DFT results

Within DFT-r2SCAN, MoNi8 (space group #139) is found to have an electronic DOS in a window of about ±0.2 eV centered on the Fermi energy of 1.199 states/eV per atom.